DFT results

| Compound | Symmetry | Case | Method | Remark | Result |
|---|---|---|---|---|---|
| InGa3Ge2S2 | Pc, #7 | - | r2SCAN | - | formation energy -0.36 eV/atom |
| FeAlN2 | I-42d, #122 | - | r2SCAN | - | bulk modulus 192 GPa |
| CuVO4 | C2/c, #15 | element: O | r2SCAN+U | - | energy of a vacancy of O in a face -0.62 eV |
| ordered Ba0.2Sr0.8O | I4/m, #87 | - | r2SCAN+rVV10 | - | net magnetic moment 0.00 μB/atom |
| LaGdO3 | Pnma, #62 | - | r2SCAN | the magnetic order is undecided | largest atomic moment 6.84 μB; magnetisation 0.00 T; lead of parallel spins over the best other order -1 meV per magnetic atom |
| PbSn(BO3)2 | R-3, #148 | - | r2SCAN | - | bulk modulus 122 GPa |
| La2Al2O(311) surface | Fd-3m, #227 | - | r2SCAN | - | surface energy 1.03 J/m2 |
| LaTeI | Pnma, #62 | - | HSE06 | - | calculated least direct gap 2.22 eV |